Simulation summary

Task: estimate the PBE result for palladinite (palladium(II) oxide).
Answer: Hill-averaged shear modulus GH 35.18 GPa, VRH-averaged elastic modulus E 98.23 GPa, elastic modulus C11 211.9 GPa, elastic modulus C12 91.25 GPa, elastic modulus C13 141.6 GPa and elastic modulus C33 305.4 GPa